| Compound | Symmetry | Functional | Remark | Result |
|---|---|---|---|---|
| SrZn₂ | No. 227 | RPBE | without LO-TO splitting | ω_max(Γ) 137 1/cm |
| Lu₂Ga₂P₂SbAs | No. 25 | DFT-PBE | - | heat of formation -0.47 eV/atom |
| Sc₂Ge₂Te₅ | No. 164 | rev-vdW-DF2 | - | volume per atom 28.5 Å^3/atom |
| ZrGeO4 | P4/nbm | DFT-PBEsol | - | heat of formation -2.63 eV/atom |